the gas-phase dissociative electron attachment e⁻ + SnH3(SiMe3) → SnH3 + SiMe3⁻ by PBE0-D3(BJ)//ωB97X-D3(BJ) (remark: not checked against measurements) → minimum energy thermochemically required for the reaction at 0 K 2.16 eV
gas-phase dissociative ionization e⁻ + GeMe3(OAc) → GeMe2(OAc) + CH3⁺ + 2 e⁻ by PBE0-D3(BJ)//ωB97X-D3(BJ) (remark: not checked against measurements) → minimum energy thermochemically required for the reaction at 0 K 13.38 eV
NH2⁻ + GeH fragmentation channel in DEA to gaseous GeH(NH2) by B2GP-PLYP-D3(BJ)//ωB97X-D3(BJ) (remark: not checked against measurements) → minimum energy thermochemically required for the reaction at 0 K 3.11 eV
gas-phase dissociative electron attachment e⁻ + InMe3(NHMe2) → InMe2(NHMe2)⁻ (as loosely held pieces) + CH3 by B2GP-PLYP-D3(BJ)//ωB97X-D3(BJ) (remark: not checked against measurements) → minimum energy thermochemically required for the reaction at 0 K 1.98 eV
gas-phase dissociative electron attachment e⁻ + MoCpH(CO) → MoH(CO) + Cp⁻ by r2SCAN-D4//ωB97X-D3(BJ) (remark: not checked against measurements) → minimum energy thermochemically required for the reaction at 0 K 2.13 eV
H-atom loss on electron ionization of gaseous HONO (products: NO2⁺ + H + 2 e⁻), parent molecule: nitrous acid by ωB97M-V//ωB97X-D3(BJ) → minimum energy thermochemically required for the reaction at 0 K 13.00 eV
the gas-phase ion-pair formation e⁻ + Mo(C2H4)(CO) → Mo(C2H4)⁻ + CO⁺ + e⁻ by CCSD(T)//ωB97X-D3(BJ) (remark: not checked against measurements; a ground state's spin is unsure) → minimum energy thermochemically required for the reaction at 0 K 14.50 eV
the gas-phase dissociative electron attachment e⁻ + HNEt2 → CH3CH2NHCH2CH2⁻ + H, parent molecule: diethylamine by B2GP-PLYP-D3(BJ)//ωB97X-D3(BJ) (remark: not checked against measurements) → minimum energy thermochemically required for the reaction at 0 K 4.05 eV
SbHCl + H⁻ channel of DEA to gaseous SbH2Cl by B2GP-PLYP-D3(BJ)//ωB97X-D3(BJ) (remark: not checked against measurements) → minimum energy thermochemically required for the reaction at 0 K 2.10 eV
the gas-phase dissociative ionization e⁻ + GeF3(OH) → GeF2(OH) + F⁺ + 2 e⁻ by ωB97M-V//ωB97X-D3(BJ) (remark: not checked against measurements) → minimum energy thermochemically required for the reaction at 0 K 22.70 eV
gas-phase dissociative ionization e⁻ + GaMe2(OCH2CF3) → GaMe2 + OCH2CF3⁺ (rearranged) + 2 e⁻ by B2GP-PLYP-D3(BJ)//ωB97X-D3(BJ) (remark: not checked against measurements) → minimum energy thermochemically required for the reaction at 0 K 12.18 eV
gas-phase dissociative electron attachment e⁻ + AlMeF2 → AlMeF + F⁻ by B2GP-PLYP-D3(BJ)//ωB97X-D3(BJ) (remark: not checked against measurements) → minimum energy thermochemically required for the reaction at 0 K 3.42 eV
process HNC(g) + e⁻ → NH(g) + C⁺(g) + 2e⁻, parent molecule: hydrogen isocyanide by CCSD(T)//ωB97X-D3(BJ) → minimum energy thermochemically required for the reaction at 0 K 20.18 eV
gas-phase dissociative electron attachment e⁻ + PdH(acac) → Pd(acac) + H⁻, acac: acetylacetonato by r2SCAN-D4//ωB97X-D3(BJ) (remark: not checked against measurements) → minimum energy thermochemically required for the reaction at 0 K 1.71 eV
Br-atom loss on electron ionization of gaseous RuOBr (products: RuO⁺ + Br + 2 e⁻) by CCSD(T)//ωB97X-D3(BJ) (remark: not checked against measurements; some of this molecule's thresholds have a large triples correction; a ground state's spin is unsure; spin-contaminated) → minimum energy thermochemically required for the reaction at 0 K 11.62 eV
gas-phase dissociative ionization e⁻ + GaH2(NEt2) → GaH(NEt2) + H⁺ + 2 e⁻ by CCSD(T)//ωB97X-D3(BJ) (remark: not checked against measurements) → minimum energy thermochemically required for the reaction at 0 K 17.10 eV